Relaxed structures from a DFT study of an extra N atom in amorphous W2C

They can include metastable forms, forms that only their symmetry keeps from distorting, and reference structures, such as a clean host or a free molecule. Many lattices were held, and may come from another functional. Learned potentials proposed many of the starting structures, and made any amorphous part.

A cell of the glass with one added N atom (36 C, 1 N and 72 W atoms), relaxed in r2SCAN:
109
Lattice="11.3726 0.0574 -0.1 0.0563 11.128 -0.2936 -0.1021 -0.2895 10.8231" pbc="T T T"
C 6.967 8.088 -0.209
W 9.052 8.685 -0.199
W 11.129 6.938 -0.081
C 9.856 10.563 -0.099
C 1.595 11.011 -0.095
W 0.936 3.051 -0.048
C 0.558 5.011 0.003
W 5.598 1.903 0.129
N 10.201 3.057 0.149
W 2.705 5.6 0.125
W 8.12 3.205 0.184
W 6.26 10.025 0.342
W 5.459 4.735 0.549
W 3.334 9.766 0.492
W 0.281 9.637 0.634
C 3.421 7.557 0.839
C 9.05 6.698 0.899
W 10.265 1.211 1.044
W 3.314 3.141 1.207
W 10.015 4.836 1.155
C 6.613 3.249 1.578
W 7.35 7.795 1.876
C 4.783 10.012 1.913
W 1.615 0.841 2.023
W 1.686 7.73 2.009
W 8.989 10.247 2.005
C 1.317 2.883 2.08
W 7.233 1.27 2.207
W 1.025 4.943 2.22
W 7.581 5.162 2.219
C 5.666 6.407 2.163
W 10.192 7.704 2.457
W 4.258 0.866 2.553
W 3.742 5.566 2.742
C 9.29 1.387 2.806
W 4.426 8.146 2.765
W 6.45 10.16 3.143
W 5.419 3.316 3.308
W 0.308 10.167 3.296
W 11.181 2.456 3.514
C 2.48 10.792 3.45
C 8.411 6.607 3.694
C 0.588 8.007 3.733
W 2.612 3.267 3.849
W 10.102 5.27 3.798
W 8.573 3.091 3.899
C 6.928 4.465 4.014
W 8.312 8.634 4.311
C 4.17 1.765 4.411
C 0.632 4.27 4.404
W 6.206 6.437 4.35
C 3.713 7.041 4.505
W 1.618 6.218 4.578
W 2.388 8.873 4.636
W 9.049 0.233 4.726
W 4.263 10.704 4.779
C 11.043 0.819 4.873
W 6.289 1.266 4.951
W 1.722 1.002 5.163
W 10.777 8.066 5.34
C 8.249 1.98 5.564
C 9.171 4.437 5.748
W 4.006 5.124 5.671
C 6.838 7.932 5.715
C 9.344 9.793 5.814
W 6.849 3.829 5.938
W 8.534 6.441 5.986
W 10.27 2.534 6.165
W 4.66 8.054 6.183
W 6.779 10.003 6.152
W 0.103 10.489 6.211
W 1.628 3.652 6.311
W 11.117 5.436 6.299
W 4.032 2.408 6.407
C 2.061 5.723 6.712
C 4.819 10.106 6.835
W 2.834 10.818 7.012
C 5.98 2.199 7.071
W 1.632 7.796 7.127
W 7.837 1.416 7.447
C 11.171 8.826 7.41
W 6.225 5.894 7.474
C 4.561 4.405 7.652
C 11.024 3.566 7.853
W 8.999 4.422 7.926
W 9.499 10.148 7.927
C 8.201 6.481 8.133
C 7.361 10.593 8.069
W 1.183 1.8 8.192
W 3.526 6.204 8.187
C 11.066 0.314 8.32
C 3.326 1.514 8.252
W 10.15 7.283 8.28
C 5.243 7.535 8.26
W 5.318 0.671 8.451
W 7.239 8.379 8.593
W 6.28 3.552 8.829
W 1.006 5.029 8.764
W 4.142 9.208 8.767
W 1.1 9.943 8.809
C 8.163 2.799 8.953
W 10.002 1.885 9.113
W 3.525 3.388 9.187
W 1.934 7.611 9.894
W 7.637 5.808 10.132
C 4.689 10.791 10.066
W 2.892 0.774 10.246
W 7.912 0.044 10.301
W 4.913 7.09 10.39

A cell of the glass with one added N atom (36 C, 1 N and 72 W atoms), relaxed in r2SCAN:
109
Lattice="11.3726 0.0574 -0.1 0.0563 11.128 -0.2936 -0.1021 -0.2895 10.8231" pbc="T T T"
C 6.979 8.069 -0.236
W 9.068 8.655 -0.217
W 11.145 6.916 -0.078
C 9.86 10.55 -0.125
C 1.6 11.01 -0.109
W 0.942 3.035 -0.041
C 10.22 3.04 0.031
C 0.572 4.99 -0.009
W 5.612 1.87 0.092
W 8.139 3.167 0.108
W 2.726 5.569 0.101
W 6.262 9.997 0.338
W 5.485 4.707 0.513
W 3.334 9.75 0.473
W 0.284 9.628 0.617
C 3.427 7.53 0.832
C 9.066 6.658 0.876
W 10.23 1.208 1.044
W 10.044 4.773 1.139
W 3.35 3.126 1.188
C 6.636 3.226 1.543
W 7.363 7.761 1.839
C 4.778 9.998 1.903
W 1.631 0.819 2.017
W 1.691 7.721 1.992
W 8.988 10.21 1.98
C 1.373 2.866 2.071
C 5.675 6.379 2.127
W 7.238 1.245 2.166
W 1.052 4.923 2.204
W 7.61 5.134 2.174
W 10.205 7.67 2.444
W 4.278 0.853 2.521
W 3.753 5.553 2.716
C 9.279 1.318 2.807
W 4.43 8.129 2.752
W 6.458 10.134 3.12
W 5.44 3.298 3.281
W 0.305 10.161 3.284
W 11.19 2.448 3.438
C 2.455 10.793 3.448
C 8.432 6.581 3.663
C 0.59 7.993 3.721
W 8.591 3.059 3.844
W 10.125 5.246 3.798
W 2.627 3.245 3.858
C 6.958 4.44 3.97
W 6.227 6.404 4.312
W 8.327 8.605 4.278
C 4.193 1.757 4.386
C 0.657 4.236 4.394
C 3.692 7.036 4.48
W 1.624 6.199 4.564
W 2.377 8.873 4.62
W 9.023 0.202 4.723
C 11.031 0.784 4.813
W 4.259 10.699 4.759
W 6.294 1.254 4.912
W 1.686 0.999 5.181
W 10.789 8.078 5.336
C 8.275 1.98 5.531
W 4.014 5.113 5.639
C 9.163 4.435 5.731
C 6.846 7.898 5.677
C 9.327 9.762 5.812
W 6.891 3.809 5.891
W 8.539 6.428 5.968
W 10.337 2.495 6.07
W 6.781 9.966 6.12
W 4.668 8.022 6.152
W 11.132 5.439 6.282
W 0.038 10.562 6.282
W 4.051 2.398 6.393
W 1.641 3.628 6.35
C 2.071 5.718 6.691
C 4.825 10.073 6.804
C 6.003 2.168 7.023
W 2.843 10.79 6.991
W 1.639 7.787 7.116
W 7.843 1.35 7.382
W 6.229 5.863 7.436
C 11.186 8.826 7.397
C 4.561 4.383 7.617
C 11.041 3.534 7.803
W 9.04 4.388 7.894
W 9.465 10.089 7.929
C 8.211 6.439 8.107
C 7.342 10.544 8.052
C 3.331 1.482 8.221
W 1.181 1.772 8.181
W 3.536 6.183 8.165
C 5.249 7.507 8.239
W 10.147 7.266 8.263
N 11.076 0.208 8.448
W 5.33 0.64 8.411
W 7.249 8.335 8.567
W 1.014 5.013 8.749
W 4.145 9.187 8.744
W 6.294 3.51 8.765
W 1.15 9.906 8.802
C 8.176 2.745 8.88
W 10.014 1.854 9.031
W 3.507 3.365 9.149
W 1.949 7.583 9.885
C 4.715 10.76 10.027
W 7.658 5.79 10.104
W 2.912 0.756 10.226
W 7.903 0.012 10.28
W 4.915 7.076 10.381

A cell of the glass with one added N atom (36 C, 1 N and 72 W atoms), relaxed in r2SCAN:
109
Lattice="10.9938 0.3167 0.0401 0.3125 11.2104 0.1088 0.0412 0.1099 11.1467" pbc="T T T"
C 1.76 2.692 0.128
C 5.314 8.78 0.338
W 10.363 5.196 0.517
W 4.284 6.848 0.62
C 8.659 10.716 0.564
W 10.543 9.659 0.678
C 9.482 3.186 0.762
W 1.236 0.264 0.907
W 8.328 6.99 0.94
W 6.585 0.527 1.041
W 3.611 2.015 1.026
C 5.58 2.537 1.043
W 2.349 4.682 1.025
C 1.575 9.398 1.249
W 9.568 1.127 1.287
W 7.464 3.15 1.339
C 6.285 6.157 1.293
W 1.675 7.277 1.385
W 3.649 9.585 1.677
W 5.032 4.425 1.754
C 4.909 11.328 1.898
W 0.966 2.608 2.135
W 8.289 9.653 2.301
W 5.971 8.012 2.41
C 9.515 5.75 2.516
C 3.623 7.728 2.489
C 7.955 7.672 2.927
W 10.177 7.771 2.947
W 9.501 3.694 2.974
W 0.666 5.153 3.035
W 5.444 1.955 3.133
W 7.295 5.432 3.086
W 2.869 0.48 3.177
W 1.118 9.532 3.277
W 7.978 1.093 3.418
W 3.342 6.08 3.559
W 10.812 1.095 3.715
W 5.906 10.546 3.697
C 7.23 3.11 3.792
W 3.187 3.299 3.844
C 5.09 4.953 3.832
C 1.599 1.836 4.172
C 8.046 10.312 4.225
W 3.561 8.809 4.371
C 5.717 8.544 4.477
C 1.884 4.962 4.647
W 7.917 8.287 4.877
W 9.553 5.783 5.048
W 1.049 7.118 5.016
C 9.246 0.829 5.097
W 0.557 3.309 5.148
C 9.955 7.846 5.11
W 10.299 9.889 5.148
C 7.563 6.042 5.152
W 8.757 2.876 5.348
W 5.602 6.522 5.272
W 5.76 3.578 5.373
C 1.725 9.051 5.501
W 4.32 0.943 5.596
W 1.923 11.107 5.593
C 3.661 2.927 5.933
W 7.722 11.268 6.078
W 2.867 4.849 6.403
W 5.432 9.411 6.423
C 6.02 1.519 6.634
W 3.158 7.582 6.754
W 10.057 0.88 6.98
C 7.475 9.46 7.048
W 7.63 4.987 7.088
N 9.586 5.655 7.129
C 1.162 4.077 7.219
C 5.185 7.55 7.235
W 1.904 2.058 7.3
W 0.485 6.187 7.464
W 0.906 9.033 7.502
C 1.434 11.241 7.586
W 7.562 2.383 7.719
W 10.223 3.698 7.68
W 4.665 2.798 7.806
W 5.148 5.578 7.88
W 3.553 10.749 8.105
W 7.05 7.821 8.184
C 10.293 8.124 8.216
W 9.179 9.868 8.198
C 2.903 8.701 8.495
W 6.491 10.935 8.565
C 9.555 2.061 8.748
C 6.407 3.95 8.767
C 4.579 0.92 8.96
W 9.216 6.364 9.095
W 1.446 4.245 9.348
W 4.838 8.442 9.394
W 2.464 6.742 9.473
W 0.665 11.142 9.472
W 2.821 1.792 9.66
C 10.276 4.607 9.666
W 8.559 0.57 9.784
C 4.574 6.305 9.773
W 8.362 3.737 9.976
W 5.899 2.142 10.117
C 7.672 7.41 10.136
W 4.016 4.337 10.178
W 10.967 7.884 10.205
W 10.878 2.653 10.431
W 6.59 5.584 10.382
W 2.269 9.422 10.358
W 7.335 9.427 10.715
W 4.813 10.892 10.808
C 1.128 5.977 10.925

A cell of the glass with one added N atom (36 C, 1 N and 72 W atoms), relaxed in r2SCAN:
109
Lattice="10.9938 0.3167 0.0401 0.3125 11.2104 0.1088 0.0412 0.1099 11.1467" pbc="T T T"
C 1.789 2.711 0.136
C 5.321 8.805 0.35
W 10.387 5.188 0.53
W 4.292 6.873 0.644
W 10.55 9.665 0.637
C 8.671 10.727 0.552
C 9.493 3.186 0.78
W 1.258 0.291 0.911
W 6.605 0.545 1.04
W 3.628 2.031 1.033
C 5.597 2.561 1.04
W 2.368 4.707 1.046
W 8.339 7.013 0.964
C 1.576 9.422 1.239
W 9.571 1.132 1.297
C 6.298 6.172 1.318
W 7.476 3.174 1.359
W 1.685 7.307 1.383
W 3.659 9.601 1.675
W 5.043 4.444 1.773
C 4.928 11.343 1.899
W 0.975 2.637 2.135
W 8.316 9.668 2.306
W 5.985 8.026 2.431
C 9.518 5.766 2.465
C 3.61 7.76 2.515
W 9.51 3.723 2.998
W 0.651 5.191 3.045
C 7.965 7.689 2.956
W 10.198 7.789 2.954
W 5.454 1.963 3.13
W 7.306 5.449 3.117
W 2.882 0.504 3.182
W 1.116 9.564 3.263
W 7.985 1.11 3.427
W 3.347 6.108 3.578
W 10.816 1.127 3.703
W 5.911 10.563 3.698
C 7.245 3.126 3.778
W 3.198 3.322 3.85
C 5.09 4.965 3.849
C 1.61 1.862 4.167
C 8.041 10.331 4.23
W 3.562 8.863 4.386
C 5.717 8.567 4.489
C 1.877 4.983 4.649
W 7.911 8.313 4.895
W 1.062 7.147 5.032
C 9.243 0.868 5.098
W 0.566 3.328 5.132
C 9.963 7.884 5.12
W 10.302 9.922 5.127
W 9.546 5.844 5.166
C 7.551 6.056 5.188
W 5.585 6.553 5.279
W 8.741 2.913 5.36
W 5.774 3.573 5.356
C 1.712 9.097 5.499
W 4.341 0.952 5.595
W 1.921 11.154 5.576
C 3.671 2.953 5.934
W 7.724 11.275 6.094
W 2.861 4.874 6.405
W 5.445 9.422 6.433
C 6.033 1.539 6.636
W 3.147 7.601 6.756
W 10.025 0.885 6.988
W 7.592 5.039 7.135
C 7.481 9.453 7.061
C 1.159 4.118 7.232
C 9.546 5.805 7.193
C 5.177 7.566 7.244
W 1.942 2.108 7.285
W 0.47 6.22 7.504
W 0.999 9.14 7.513
C 1.45 11.308 7.569
W 7.567 2.402 7.734
W 10.215 3.763 7.666
W 4.678 2.824 7.798
W 5.103 5.61 7.916
W 3.568 10.792 8.107
W 7.036 7.833 8.231
N 10.444 8.272 8.248
W 9.203 9.859 8.156
C 2.906 8.731 8.501
W 6.513 10.933 8.59
C 9.579 2.084 8.754
C 6.389 3.96 8.818
C 4.6 0.944 8.951
W 9.162 6.288 9.196
W 1.473 4.279 9.349
W 4.828 8.494 9.399
W 2.496 6.766 9.53
W 0.687 11.217 9.461
W 2.845 1.829 9.658
C 10.325 4.581 9.676
W 8.584 0.548 9.754
C 4.603 6.347 9.807
W 8.389 3.735 9.994
W 5.916 2.145 10.119
W 4.043 4.353 10.202
C 7.648 7.416 10.171
W 10.949 7.841 10.187
W 6.589 5.581 10.419
W 2.255 9.465 10.358
W 10.911 2.675 10.458
W 7.332 9.429 10.737
W 4.817 10.918 10.813
C 1.14 5.987 10.95

A cell of the glass after its guest was taken out (36 C and 72 W atoms), relaxed in r2SCAN:
108
Lattice="10.9938 0.3167 0.0401 0.3125 11.2104 0.1088 0.0412 0.1099 11.1467" pbc="T T T"
C 1.785 2.741 0.11
C 5.303 8.804 0.353
W 10.38 5.207 0.507
C 8.644 10.743 0.543
W 4.251 6.878 0.638
W 10.514 9.671 0.622
C 9.5 3.186 0.774
W 1.225 0.272 0.909
W 6.595 0.562 1.035
W 3.602 2.049 1.032
C 5.584 2.567 1.048
W 2.321 4.735 1.031
W 8.307 6.987 0.967
W 9.553 1.131 1.31
C 6.252 6.191 1.333
W 1.619 7.311 1.342
C 1.535 9.42 1.256
W 7.475 3.182 1.359
W 3.636 9.608 1.667
C 4.59 0.151 1.766
W 5.021 4.454 1.757
W 0.96 2.632 2.114
W 8.261 9.652 2.282
C 9.508 5.762 2.465
C 3.576 7.761 2.501
W 5.958 8.031 2.456
W 9.51 3.714 3.014
W 0.643 5.204 3.043
C 7.947 7.678 2.962
W 10.163 7.786 2.974
W 5.44 1.994 3.13
W 7.289 5.461 3.108
W 2.856 0.508 3.168
W 1.107 9.564 3.29
W 7.972 1.114 3.437
W 3.34 6.107 3.559
W 10.816 1.075 3.745
W 5.865 10.586 3.68
C 7.234 3.143 3.794
W 3.18 3.319 3.845
C 5.08 4.96 3.835
C 1.603 1.856 4.149
C 7.906 10.367 4.17
W 3.557 8.833 4.368
C 5.71 8.577 4.495
C 1.868 4.99 4.646
W 7.938 8.369 4.906
C 9.274 0.762 5.093
W 0.568 3.309 5.139
W 1.07 7.136 5.069
C 9.969 7.886 5.128
W 9.542 5.834 5.157
C 7.548 6.063 5.178
W 5.575 6.556 5.266
W 8.753 2.869 5.353
W 5.761 3.609 5.377
W 10.427 9.882 5.385
C 1.717 9.102 5.504
W 4.368 0.963 5.6
W 1.957 11.159 5.632
C 3.675 2.945 5.934
W 7.797 11.219 6.093
W 2.905 4.877 6.382
W 5.487 9.402 6.431
C 6.077 1.519 6.623
W 3.185 7.599 6.75
W 10.148 0.981 6.962
W 7.63 5.052 7.12
C 7.551 9.416 7.068
C 1.16 4.17 7.22
C 9.545 5.928 7.208
C 5.212 7.546 7.234
W 1.934 2.137 7.294
W 0.501 6.202 7.474
W 1.059 9.168 7.584
C 1.488 11.313 7.645
W 7.587 2.399 7.724
W 10.202 3.812 7.662
W 4.69 2.821 7.811
W 5.146 5.594 7.926
W 3.616 10.769 8.098
W 7.089 7.802 8.217
W 9.305 9.669 8.292
C 2.979 8.738 8.5
W 6.55 10.944 8.561
C 9.558 2.1 8.758
C 6.431 3.956 8.755
C 4.63 0.95 8.961
W 9.168 6.388 9.203
W 1.453 4.265 9.338
W 4.869 8.455 9.402
W 2.474 6.776 9.453
W 0.624 11.125 9.523
W 8.607 0.484 9.704
W 2.838 1.8 9.659
C 10.307 4.61 9.671
C 4.567 6.318 9.803
W 8.386 3.74 9.979
W 10.988 7.958 10.037
W 5.911 2.197 10.129
W 3.976 4.341 10.207
C 7.577 7.383 10.203
W 10.903 2.661 10.443
W 6.545 5.536 10.447
W 2.304 9.423 10.375
W 7.315 9.414 10.741
W 4.841 10.919 10.807
C 1.098 6.037 10.879
